Relaxed structures from a DFT study of these cases:
- an N vacancy with added 2 F near the interface of SiO2 on the polar faces of Al0.25Ga0.75N
- an N vacancy near the interface of SiO2 on the polar faces of Al0.25Ga0.75N

They can include metastable forms and reference structures, such as a clean host or a free molecule. Learned potentials proposed many of the starting structures, and made any amorphous part.

A periodic cell (Al20F2Ga59H6N74O73Si33, charge +2, net moment 1 μB), relaxed in r2SCAN:
267
Lattice="11.4786 0 0 -0.4415 11.4701 0 0.8757 -0.6175 24.9292" pbc="T T T"
N 2.297 8.919 0.426
N 8.509 7.291 0.55
N 4.617 11.168 0.568
N 9.417 4.264 0.702
N 3.323 5.805 0.743
N 0.177 6.521 0.71
N 5.422 8.043 0.692
N 1.874 0.496 0.848
N 7.224 2.028 0.833
N 1.048 3.48 0.85
N 6.286 5.074 0.803
N 7.778 10.435 0.84
N 10.369 1.218 0.926
N 4.147 2.791 0.869
N 10.752 9.655 0.851
Ga 4.086 9.411 1.217
Ga 6.789 0.207 1.336
Ga 3.74 0.954 1.291
Ga 8.088 5.524 1.342
Ga 1.93 7.117 1.276
Ga 10.326 7.804 1.257
Ga 7.223 8.634 1.338
Al 1.052 10.149 1.286
Ga 9.019 2.493 1.407
Ga 2.8 4.054 1.433
Ga 11.177 4.784 1.364
Al 5.021 6.309 1.437
Al 9.485 10.948 1.445
Al 0.592 1.748 1.453
Ga 5.911 3.3 1.451
N 10.296 7.822 3.228
N 4.124 9.34 3.219
N 1.118 10.087 3.196
N 6.786 0.211 3.287
N 3.74 0.977 3.265
N 0.641 1.758 3.317
N 8.986 2.524 3.347
N 11.194 4.794 3.3
N 8.058 5.561 3.294
N 5.02 6.337 3.316
N 1.996 7.116 3.26
N 7.172 8.594 3.272
N 9.459 10.9 3.313
N 5.915 3.333 3.373
N 2.83 4.105 3.359
Ga 1.964 0.438 3.861
Ga 10.335 1.237 3.919
Ga 7.214 2.005 3.949
Ga 4.142 2.775 3.949
Al 3.277 5.853 3.936
Ga 0.188 6.585 3.889
Ga 8.536 7.342 3.924
Al 5.442 8.105 3.892
Al 2.4 8.866 3.88
Ga 10.799 9.606 3.868
Ga 7.672 10.39 3.908
Ga 4.587 11.142 3.906
Ga 1.057 3.548 3.962
Ga 9.424 4.32 3.953
Al 6.332 5.086 3.95
N 1.961 0.458 5.806
N 6.337 5.081 5.849
N 3.257 5.866 5.843
N 5.442 8.137 5.799
N 2.433 8.85 5.801
N 10.798 9.617 5.813
N 10.333 1.241 5.851
N 7.202 1.977 5.885
N 4.132 2.784 5.896
N 1.03 3.58 5.899
N 9.477 4.344 5.895
N 0.22 6.564 5.855
N 8.54 7.362 5.871
N 7.645 10.421 5.856
N 4.625 11.133 5.886
Al 6.817 0.219 6.442
Ga 3.714 0.978 6.449
Ga 0.639 1.752 6.435
Ga 8.992 2.531 6.443
Al 1.952 7.102 6.435
Al 4.164 9.364 6.435
Ga 1.087 10.143 6.436
Ga 9.452 10.901 6.413
Ga 5.909 3.3 6.529
Ga 2.809 4.084 6.519
Al 11.216 4.83 6.491
Ga 8.096 5.576 6.538
Ga 5.03 6.364 6.543
Ga 10.334 7.834 6.462
Ga 7.2 8.628 6.52
N 6.841 0.241 8.338
N 1.969 7.099 8.33
N 9.465 10.904 8.342
N 3.709 1.013 8.42
N 0.684 1.722 8.366
N 8.982 2.531 8.358
N 11.223 4.818 8.392
N 10.314 7.836 8.402
N 4.219 9.36 8.355
N 1.099 10.21 8.396
N 5.87 3.327 8.504
N 2.844 4.051 8.501
N 8.041 5.547 8.491
N 7.167 8.607 8.498
N 5.079 6.376 8.558
Ga 4.625 11.183 8.792
Ga 10.339 1.257 8.888
Ga 2.428 8.881 8.934
Al 1.978 0.507 8.992
Ga 7.242 2.024 9.041
Al 4.14 2.761 9.034
Ga 1.023 3.501 9.044
Ga 9.443 4.294 9.038
Ga 10.775 9.623 8.958
Ga 7.712 10.408 9.009
Ga 3.277 5.878 9.102
Ga 0.207 6.614 9.055
Ga 8.549 7.333 9.111
Al 6.333 5.059 9.181
Al 5.446 8.151 9.198
F 5.36 -0.245 10.7
N 10.327 1.324 10.762
N 2.402 8.87 10.845
N 1.934 0.509 10.881
N 4.064 2.786 10.915
N 10.805 9.62 10.919
N 7.825 10.411 10.945
N 7.287 2.021 11.018
N 9.479 4.219 10.952
N 0.275 6.648 10.988
N 8.569 7.305 11.044
N 1.003 3.408 11.066
N 6.33 4.996 11.154
N 3.218 5.905 11.159
N 5.352 8.216 11.187
Ga 1.098 10.181 11.198
Ga 2.748 4.082 11.354
Ga 9.614 11.009 11.405
Ga 7.061 0.252 11.65
Al 0.529 1.568 11.586
Al 9.071 2.485 11.569
Ga 11.227 4.837 11.551
Ga 5.827 3.129 11.658
Ga 8.189 5.494 11.706
Al 1.94 7.223 11.67
Ga 7.272 8.628 11.67
Ga 10.341 7.857 11.758
Ga 5.058 6.328 11.868
Al 3.85 9.174 12.003
Ga 3.397 1.323 12.076
F 3.437 10.803 12.559
O 11.314 0.431 12.92
H 2.343 1.832 13.146
O 5.113 1.925 13.094
O 9.204 1.931 13.221
O 2.69 8.185 13.198
O 6.277 11.002 13.235
O 11.423 5.165 13.318
H 10.524 8.023 13.275
O 8.709 5.151 13.403
O 7.615 8.72 13.44
O 5.133 6.359 13.693
Si 10.102 0.831 13.998
Si 7.345 10.14 14.127
Si 10.096 5.136 14.228
O 8.774 10.953 14.215
O 3.377 4.712 14.638
Si 5.2 1.965 14.746
O 4.067 9.597 14.795
Si 2.869 8.503 14.853
O 6.365 3.082 14.988
Si 4.352 5.994 15.051
O 10.213 3.82 15.161
O 10.066 6.386 15.268
O 5.505 0.561 15.448
O 10.805 1.311 15.356
O 3.743 2.31 15.362
O 1.236 3.117 15.545
O 3.292 7.13 15.524
O 6.586 9.951 15.544
Si 2.78 3.569 15.65
O 1.612 9.058 15.69
Si 5.069 10.455 15.77
Si 11.167 2.792 15.925
O 7.837 5.167 16.029
Si 7.2 3.67 16.255
O 5.297 5.906 16.38
Si 8.913 6.363 16.387
O 8.404 7.907 16.569
O 10.709 9.27 16.585
O 8.305 2.604 16.736
O 2.985 4.198 17.091
Si 0.758 9.042 17.085
Si 9.269 9.068 17.308
O 4.573 10.175 17.276
O 10.781 2.805 17.511
O 6.132 3.777 17.483
O 8.455 10.457 17.51
Si 5.732 5.31 17.848
O 9.544 5.955 17.826
O 0.941 7.668 17.951
Si 9.248 2.64 18.07
O 1.234 10.258 18.069
Si 3.102 4.527 18.646
O 7.032 5.906 18.654
Si 4.788 10.82 18.747
Si 8.347 -0.202 18.823
O 9.027 1.256 18.85
O 9.663 8.614 18.819
O 6.749 -0.136 18.851
O 4.295 0.667 18.883
O 4.475 5.368 18.859
Si 8.572 5.449 19.018
O 8.778 3.838 19.068
O 1.824 5.39 19.079
Si 1.37 6.912 19.331
O 3.189 3.131 19.413
Si 1.018 10.842 19.576
O 1.846 0.937 19.689
Si 3.324 1.592 19.787
O 4.412 9.668 19.833
O 2.642 7.671 19.984
O 10.968 10.635 20.022
Si 9.734 9.603 20.103
O 8.384 10.476 20.163
O 9.033 6.122 20.416
O 11.633 6.8 20.409
Si 3.187 9.02 20.675
O 1.968 10.09 20.657
Si 10.209 6.977 21.123
O 3.971 1.636 21.274
O 9.888 8.552 21.299
O 5.832 -0.225 22.001
O 3.574 8.706 22.236
Si 4.986 1.081 22.352
O 10.183 6.498 22.708
O 6.209 2.011 22.932
O 6.1 8.711 23.143
O 1.544 7.333 23.248
O 8.872 4.222 23.343
O 11.571 4.258 23.291
O 10.146 1.98 23.435
O 5.417 4.082 23.378
O 2.812 4.713 23.361
O 7.435 6.306 23.446
O 1.511 0.955 23.49
O 4.793 6.556 23.479
Si 2.636 8.448 23.547
Ga 5.992 10.456 23.525
O 8.173 -0.477 23.557
O 4.076 0.607 23.636
O 8.67 8.402 23.597
O 10.31 10.412 23.578
Ga 1.232 5.594 23.688
O 1.901 9.908 23.661
Si 10.255 3.529 23.819
Ga 7.155 4.328 23.795
Si 9.023 6.852 23.759
Ga 11.25 0.654 23.872
Si 4.249 5.079 23.89
Si 6.156 7.335 23.859
Si 2.643 -0.018 24.023
Si 8.842 9.946 23.996
H 8.125 1.383 24.737
H 5.078 2.228 24.781
H 1.943 2.862 24.753
H 11.57 9.123 24.759

A periodic cell (Al20F2Ga59H6N74O73Si33, charge +1), relaxed in r2SCAN:
267
Lattice="11.4786 0 0 -0.4415 11.4701 0 0.8757 -0.6175 24.9292" pbc="T T T"
N 2.35 8.954 0.443
N 8.549 7.3 0.545
N 4.699 11.196 0.589
N 9.469 4.274 0.699
N 6.303 5.017 0.74
N 3.359 5.841 0.739
N 0.216 6.554 0.737
N 5.487 8.069 0.704
N 1.962 0.533 0.869
N 10.457 1.248 0.937
N 7.302 2.031 0.864
N 4.217 2.821 0.942
N 1.114 3.519 0.858
N 10.832 9.691 0.857
N 7.866 10.462 0.86
Ga 4.16 9.434 1.204
Ga 6.868 0.216 1.349
Ga 3.829 0.978 1.309
Ga 8.095 5.518 1.268
Ga 1.984 7.153 1.268
Ga 10.368 7.839 1.251
Ga 7.289 8.653 1.326
Al 1.131 10.188 1.294
Ga 9.097 2.511 1.408
Ga 2.868 4.099 1.432
Ga 11.224 4.812 1.356
Al 5.094 6.301 1.376
Al 0.677 1.783 1.457
Ga 5.991 3.303 1.496
Al 9.571 10.98 1.451
N 10.384 7.869 3.236
N 4.218 9.377 3.228
N 1.208 10.131 3.209
N 6.888 0.238 3.314
N 3.836 1.007 3.298
N 0.736 1.797 3.329
N 11.277 4.831 3.306
N 8.142 5.588 3.263
N 5.116 6.364 3.286
N 2.08 7.161 3.259
N 7.272 8.631 3.272
N 9.562 10.939 3.325
N 9.085 2.551 3.357
N 6.018 3.352 3.415
N 2.917 4.147 3.371
Ga 2.056 0.477 3.868
Ga 10.435 1.272 3.931
Ga 4.233 2.815 3.944
Ga 9.504 4.354 3.939
Al 6.429 5.123 3.928
Al 3.373 5.903 3.91
Ga 0.28 6.628 3.874
Ga 8.627 7.365 3.902
Al 5.542 8.134 3.861
Al 2.495 8.908 3.872
Ga 10.896 9.647 3.882
Ga 7.783 10.418 3.912
Ga 4.688 11.17 3.911
Ga 7.325 2.03 3.965
Ga 1.145 3.59 3.96
N 2.071 0.509 5.822
N 6.461 5.13 5.835
N 3.371 5.935 5.824
N 0.34 6.618 5.85
N 5.575 8.183 5.778
N 2.55 8.905 5.795
N 10.925 9.677 5.839
N 10.456 1.282 5.871
N 7.339 2.016 5.911
N 4.253 2.84 5.898
N 1.141 3.628 5.907
N 9.587 4.376 5.897
N 8.666 7.401 5.863
N 7.786 10.467 5.87
N 4.749 11.18 5.913
Al 6.958 0.256 6.444
Ga 3.826 1.036 6.424
Al 2.069 7.168 6.43
Al 4.287 9.394 6.41
Ga 0.751 1.8 6.453
Ga 9.13 2.565 6.478
Ga 6.043 3.351 6.502
Ga 2.929 4.154 6.477
Al 11.324 4.89 6.472
Ga 8.221 5.621 6.527
Ga 5.155 6.414 6.504
Ga 10.459 7.888 6.457
Ga 7.337 8.676 6.507
Ga 1.222 10.191 6.455
Ga 9.585 10.953 6.463
N 2.107 7.195 8.335
N 4.378 9.389 8.324
N 6.982 0.275 8.353
N 3.847 1.085 8.411
N 0.823 1.79 8.397
N 9.141 2.547 8.413
N 11.339 4.898 8.369
N 10.469 7.909 8.396
N 1.282 10.276 8.426
N 9.626 10.968 8.411
N 6.027 3.386 8.485
N 2.995 4.147 8.453
N 8.19 5.596 8.489
N 5.229 6.433 8.509
N 7.344 8.671 8.487
Ga 4.752 11.221 8.669
Al 2.122 0.576 8.996
Ga 10.511 1.302 9.015
Ga 7.369 2.055 9.037
Al 4.282 2.855 8.951
Ga 1.173 3.613 8.974
Ga 9.584 4.332 9.043
Ga 2.614 8.949 9.007
Ga 10.964 9.678 8.991
Al 6.471 5.131 9.145
Ga 3.426 5.981 9.068
Ga 0.349 6.684 9.056
Ga 8.717 7.388 9.092
Al 5.633 8.186 9.148
Ga 7.862 10.467 9.072
F 4.815 11.162 10.654
N 4.217 2.903 10.844
N 2.122 0.625 10.922
N 10.572 1.357 10.941
N 1.189 3.608 10.942
N 11.088 9.655 10.923
N 7.388 2.05 11.005
N 9.622 4.228 10.967
N 0.451 6.73 10.981
N 8.772 7.342 11.023
N 2.771 9.015 10.954
N 8.012 10.473 11.015
N 6.445 5.097 11.119
N 3.377 6.04 11.111
N 5.612 8.267 11.101
Ga 2.916 4.235 11.261
Ga 1.367 10.236 11.308
Ga 11.371 4.938 11.539
Ga 9.837 10.969 11.51
Al 0.79 1.858 11.591
Al 9.193 2.482 11.598
Ga 5.986 3.241 11.562
Ga 7.491 8.651 11.643
Ga 8.315 5.542 11.65
Al 2.102 7.365 11.715
Ga 3.743 1.262 11.757
Ga 10.551 7.911 11.779
Al 4.483 9.699 11.75
Ga 5.165 6.446 11.876
Ga 7.452 0.366 11.95
F 3.433 10.961 12.59
O 5.942 10.571 12.905
O 5.12 1.851 12.967
O 8.808 1.435 13.081
H 1.083 1.917 13.153
O 11.34 5.155 13.325
O 1.994 8.028 13.335
H 10.49 8.027 13.299
O 10.213 11.019 13.284
O 8.614 5.034 13.357
O 7.536 8.582 13.468
O 4.926 6.251 13.698
Si 9.644 0.423 14.16
Si 9.999 5.052 14.196
Si 6.886 9.857 14.165
Si 5.035 1.902 14.626
O 7.954 10.975 14.655
Si 2.421 8.482 14.828
O 3.413 9.782 14.758
O 6.165 3.03 14.931
O 3.082 4.771 14.871
O 3.51 2.262 15.013
O 10.055 3.658 15.015
Si 4.143 6.029 15.102
O 5.349 0.477 15.286
O 10.473 1.167 15.313
O 9.919 6.258 15.279
O 5.895 9.54 15.382
O 3.229 7.287 15.525
O 1.035 2.97 15.592
Si 2.583 3.436 15.668
Si 4.564 10.409 15.705
O 1.243 8.948 15.805
Si 10.946 2.629 15.86
O 7.635 5.102 15.965
Si 7.002 3.612 16.205
O 5.074 5.865 16.44
Si 8.725 6.275 16.354
O 8.217 7.822 16.506
O 8.102 2.534 16.663
O 10.431 9.36 16.701
O 2.937 3.64 17.207
Si 0.475 9.077 17.207
Si 8.981 9.005 17.322
O 4.183 10.311 17.252
O 10.548 2.68 17.445
O 5.949 3.689 17.435
O 8.042 10.312 17.506
O 9.32 5.866 17.803
Si 5.518 5.194 17.87
Si 9.02 2.529 18.017
O 0.646 7.707 18.073
O 1.024 10.303 18.159
Si 2.879 4.31 18.67
O 6.823 5.784 18.678
Si 8.055 -0.305 18.836
O 8.765 1.142 18.78
O 1.621 5.312 18.783
O 9.362 8.538 18.826
Si 4.474 10.862 18.751
O 6.464 -0.208 18.891
O 4.085 0.767 18.945
O 4.262 5.141 18.877
O 8.579 3.731 19.024
Si 8.378 5.347 19.014
Si 1.21 6.793 19.289
O 2.78 3.08 19.69
Si 0.828 10.728 19.736
O 4.046 9.678 19.771
O 2.558 7.442 19.921
O 10.721 10.613 20.028
Si 3.232 1.582 20.06
Si 9.516 9.535 20.103
O 1.843 0.718 20.154
O 8.154 10.399 20.169
O 8.902 6.012 20.39
O 11.527 6.606 20.418
Si 2.971 8.835 20.641
O 1.587 9.68 20.706
Si 10.092 6.863 21.098
O 9.783 8.448 21.243
O 4.202 1.786 21.35
O 5.774 -0.212 22.049
O 3.517 8.545 22.145
Si 5.225 1.231 22.478
O 10.102 6.426 22.68
O 6.455 2.042 23.173
O 6.152 8.759 23.166
O 5.36 4.266 23.258
O 11.55 4.329 23.297
O 10.244 1.988 23.419
O 8.81 4.138 23.393
O 2.786 4.875 23.358
O 7.441 6.363 23.436
O 1.451 7.466 23.36
O 1.615 0.997 23.513
Si 2.684 8.466 23.547
Ga 6.078 10.509 23.497
O 8.269 -0.454 23.563
O 4.745 6.716 23.564
O 8.779 8.435 23.62
O 2.138 10.007 23.622
O 10.406 10.438 23.592
O 4.189 0.818 23.727
Ga 7.044 3.781 23.683
Ga 1.193 5.684 23.7
Si 10.256 3.541 23.807
Si 8.986 6.852 23.754
Ga 11.355 0.68 23.878
Si 4.246 5.198 23.867
Si 6.2 7.362 23.854
Si 2.799 0.076 24.038
Si 8.934 9.972 24.012
H 8.17 1.38 24.767
H 2.012 2.899 24.761
H 11.649 9.148 24.763
H 5.153 2.234 24.852

A periodic cell (Al20F2Ga59H6N74O73Si33, net moment 1 μB), relaxed in r2SCAN:
267
Lattice="11.4786 0 0 -0.4415 11.4701 0 0.8757 -0.6175 24.9292" pbc="T T T"
N 2.29 8.914 0.434
N 8.486 7.259 0.521
N 4.624 11.139 0.576
N 9.394 4.237 0.68
N 6.235 4.975 0.73
N 3.29 5.797 0.716
N 0.149 6.52 0.704
N 5.422 8.012 0.683
N 1.032 3.477 0.837
N 10.755 9.643 0.838
N 7.788 10.405 0.836
N 1.88 0.492 0.858
N 10.374 1.21 0.921
N 7.219 1.987 0.854
N 4.13 2.779 0.933
Ga 10.291 7.792 1.239
Ga 4.091 9.377 1.203
Ga 6.793 0.167 1.335
Ga 3.749 0.931 1.296
Ga 11.147 4.775 1.335
Ga 8.021 5.481 1.262
Ga 1.913 7.107 1.259
Ga 7.213 8.599 1.313
Al 1.052 10.144 1.278
Al 0.594 1.741 1.446
Ga 9.011 2.473 1.394
Ga 2.783 4.057 1.42
Al 5.016 6.254 1.373
Al 9.489 10.935 1.431
Ga 5.904 3.257 1.488
N 8.032 5.539 3.25
N 1.978 7.101 3.248
N 10.277 7.808 3.215
N 4.114 9.316 3.213
N 1.107 10.072 3.19
N 6.781 0.184 3.29
N 3.734 0.953 3.275
N 0.633 1.747 3.311
N 8.976 2.506 3.337
N 11.174 4.782 3.277
N 5.01 6.308 3.277
N 7.161 8.574 3.256
N 9.453 10.886 3.301
N 5.906 3.306 3.399
N 2.812 4.094 3.351
Ga 1.954 0.423 3.853
Ga 10.327 1.224 3.908
Ga 7.209 1.979 3.947
Ga 4.122 2.759 3.942
Ga 1.04 3.542 3.947
Ga 9.401 4.311 3.925
Al 6.318 5.069 3.933
Al 3.268 5.84 3.914
Ga 0.172 6.57 3.871
Ga 8.515 7.313 3.897
Al 5.43 8.075 3.866
Al 2.389 8.848 3.867
Ga 10.787 9.588 3.855
Ga 7.667 10.362 3.893
Ga 4.579 11.114 3.901
N 1.943 0.443 5.796
N 10.321 1.227 5.84
N 6.323 5.07 5.836
N 3.246 5.854 5.821
N 0.205 6.548 5.841
N 5.43 8.117 5.781
N 2.42 8.833 5.789
N 10.783 9.6 5.802
N 7.636 10.399 5.842
N 7.192 1.961 5.88
N 4.114 2.769 5.883
N 1.013 3.57 5.879
N 9.463 4.336 5.873
N 8.525 7.343 5.852
N 4.614 11.113 5.882
Al 6.809 0.201 6.426
Ga 3.699 0.965 6.435
Ga 0.627 1.747 6.426
Ga 8.981 2.524 6.426
Al 1.94 7.081 6.425
Ga 10.317 7.815 6.448
Al 4.152 9.342 6.423
Ga 1.073 10.126 6.421
Ga 9.439 10.886 6.401
Ga 5.89 3.289 6.517
Ga 2.793 4.074 6.511
Al 11.204 4.813 6.485
Ga 8.081 5.561 6.53
Ga 5.012 6.346 6.54
Ga 7.185 8.608 6.507
N 6.833 0.229 8.314
N 8.972 2.531 8.337
N 1.955 7.076 8.316
N 4.204 9.341 8.345
N 9.447 10.892 8.331
N 3.69 0.997 8.398
N 0.671 1.719 8.351
N 11.217 4.8 8.384
N 10.293 7.822 8.39
N 1.083 10.19 8.379
N 5.851 3.32 8.488
N 2.833 4.039 8.464
N 8.029 5.539 8.484
N 5.061 6.362 8.546
N 7.149 8.597 8.488
Ga 4.613 11.174 8.759
Ga 10.327 1.254 8.864
Ga 2.41 8.854 8.917
Ga 10.757 9.609 8.941
Al 1.957 0.494 8.966
Ga 7.228 2.02 9.014
Al 4.107 2.757 9.039
Ga 9.438 4.288 9.033
Ga 0.194 6.596 9.037
Ga 7.692 10.399 9.006
Ga 1.048 3.496 9.086
Ga 3.258 5.835 9.139
Ga 8.528 7.325 9.111
Al 6.314 5.053 9.174
Al 5.429 8.129 9.196
F 4.959 11.202 10.647
N 10.289 1.31 10.736
N 1.884 0.496 10.844
N 2.371 8.856 10.835
N 4.05 2.743 10.885
N 10.782 9.61 10.901
N 7.803 10.409 10.948
N 7.288 2.028 10.974
N 9.463 4.227 10.951
N 0.252 6.64 10.973
N 8.544 7.312 11.049
N 0.992 3.385 11.063
N 6.313 5.005 11.146
N 3.209 5.919 11.13
N 5.346 8.207 11.191
Ga 1.073 10.175 11.177
Ga 9.594 11.002 11.386
Al 0.49 1.571 11.536
Al 9.052 2.488 11.54
Ga 11.237 4.809 11.543
Ga 7.044 0.276 11.634
Ga 5.8 3.129 11.608
Al 1.931 7.198 11.625
Ga 8.168 5.492 11.703
Ga 10.329 7.845 11.74
Ga 7.251 8.635 11.69
Ga 2.754 4.059 11.768
Ga 5.009 6.303 11.891
Ga 3.379 1.306 12.008
Al 3.839 9.166 11.958
F 3.486 10.815 12.445
O 11.274 0.429 12.897
O 5.255 1.975 13.058
H 2.452 1.577 13.231
O 9.197 1.971 13.206
O 2.744 8.298 13.243
O 6.267 11.07 13.239
O 11.402 5.199 13.305
H 10.502 8.04 13.255
O 8.695 5.212 13.414
O 7.566 8.776 13.472
O 5.074 6.287 13.737
Si 10.087 0.868 13.986
Si 7.307 10.206 14.149
Si 10.088 5.189 14.226
O 8.743 11.009 14.265
Si 5.256 2.133 14.68
O 3.967 9.962 14.822
Si 2.914 8.734 14.87
O 6.388 3.272 14.97
O 3.756 2.522 15.129
O 3.183 5.034 15.069
O 10.209 3.888 15.184
Si 4.36 6.164 15.178
O 10.823 1.378 15.32
O 10.084 6.451 15.262
O 5.58 0.8 15.512
O 1.236 3.2 15.628
O 3.555 7.496 15.62
O 6.522 10.063 15.563
O 1.609 9.17 15.715
Si 2.784 3.633 15.765
Si 5.048 10.689 15.805
Si 11.164 2.848 15.933
O 7.856 5.275 16.057
Si 7.223 3.777 16.26
Si 8.945 6.459 16.392
O 5.323 6.003 16.485
O 8.461 8.012 16.57
O 10.74 9.435 16.64
O 8.312 2.683 16.733
Si 0.794 9.199 17.129
O 3.119 3.747 17.319
Si 9.298 9.174 17.339
O 4.55 10.424 17.313
O 10.773 2.824 17.52
O 6.181 3.841 17.511
O 8.441 10.533 17.56
O 9.56 6.045 17.836
Si 5.744 5.348 17.92
O 0.959 7.823 17.996
Si 9.239 2.697 18.078
O 1.286 10.423 18.111
Si 3.109 4.468 18.744
O 7.041 5.965 18.715
O 9.695 8.698 18.84
Si 4.776 10.962 18.824
Si 8.357 -0.145 18.895
O 9 1.331 18.885
O 4.478 5.33 18.916
O 1.832 5.445 18.866
O 6.764 -0.101 18.966
O 4.364 0.855 19.035
Si 8.594 5.526 19.03
O 8.804 3.914 19.068
Si 1.414 6.943 19.293
Si 1.075 10.898 19.67
O 3.077 3.251 19.779
O 4.34 9.749 19.819
O 2.013 0.926 20.017
O 2.734 7.611 19.953
O 10.987 10.761 20.02
Si 3.441 1.714 20.064
Si 9.8 9.675 20.133
O 8.438 10.531 20.218
O 9.075 6.211 20.405
O 11.698 6.774 20.398
Si 3.193 8.987 20.671
O 1.876 9.928 20.682
Si 10.28 7.011 21.13
O 10.038 8.604 21.297
O 4.285 1.854 21.436
O 5.787 -0.217 22.065
O 3.597 8.656 22.212
Si 5.239 1.203 22.55
O 10.181 6.486 22.692
O 6.152 8.704 23.146
O 5.329 4.229 23.235
O 6.442 2.002 23.297
O 11.509 4.289 23.284
O 2.746 4.808 23.334
O 1.501 7.399 23.269
O 10.182 1.965 23.392
O 8.777 4.15 23.364
O 7.422 6.325 23.405
O 1.556 0.96 23.49
O 4.706 6.668 23.532
Si 2.67 8.449 23.543
Ga 6.028 10.442 23.513
O 8.213 -0.491 23.558
O 8.749 8.4 23.566
O 2.023 9.953 23.638
O 10.348 10.415 23.591
O 4.141 0.728 23.725
Ga 7.013 3.776 23.703
Ga 1.163 5.643 23.677
Si 8.972 6.82 23.718
Si 10.205 3.516 23.791
Si 4.201 5.15 23.843
Si 6.166 7.307 23.833
Ga 11.291 0.658 23.867
Si 2.726 0.027 24.028
Si 8.876 9.931 23.991
H 1.933 2.855 24.741
H 11.574 9.108 24.745
H 8.067 1.34 24.757
H 5.085 2.205 24.847
